Calculations on a (101̄0) slab of AlMgY [P6₃/mmc] (film 8.7 angstroms in thickness) with DFT (r2SCAN) yield a mean nearest-neighbour (NN) spacing of 2.978 Å, a film thickness (nucleus to nucleus) of 7.482 Å and a shortest interatomic distance d_min of 2.930 Å.
Calculations on the (110) surface of Co3Ni2Si5 [P4/mmm] (3.9 Å film) with DFT (r2SCAN) yield a mean nearest-neighbour (NN) spacing of 2.347 Å, a film thickness (nucleus to nucleus) of 2.153 Å and a shortest interatomic distance d_min of 2.329 Å.